formula  space group  system  method  average Mössbauer isomer shift (IS) referenced to CaSnO3 or SnO2 [mm/s]
BaInSn2  Pnma  Mössbauer hyperfine parameters of 119Sn  r2SCAN meta-GGA  2.24
NiSn  P6/mmm  119Sn Mössbauer spectrum  r2SCAN meta-GGA  1.80
La21Cr8Sn7C12  R3m  Mössbauer hyperfine parameters of 119Sn  r2SCAN meta-GGA  1.86
Sc2CoCuSn2  P3m1  Mössbauer hyperfine parameters of 119Sn  r2SCAN meta-GGA  1.61
AgSn4Te5  I4/mmm  Mössbauer hyperfine parameters of 119Sn  r2SCAN+rVV10  3.27
AgSn2As3  Cc  Mössbauer hyperfine parameters of 119Sn  r2SCAN+rVV10  1.93
BaAlSn3  Cmcm  Mössbauer hyperfine parameters of 119Sn  r2SCAN meta-GGA  2.29
Sn6AsTe3Se2  C2/m  Mössbauer hyperfine parameters of 119Sn  r2SCAN+rVV10  3.33
SrMg5Sn3  Cmcm  Mössbauer hyperfine parameters of 119Sn  r2SCAN meta-GGA  1.86
ordered SnTe0.25S0.75  Pm  Mössbauer hyperfine parameters of 119Sn  r2SCAN+rVV10  3.23
Sr2Mg3InSn4  P-4m2  Mössbauer hyperfine parameters of 119Sn  r2SCAN meta-GGA  2.05
CaAu3Sn2  C2/m  Mössbauer hyperfine parameters of 119Sn  r2SCAN meta-GGA  2.01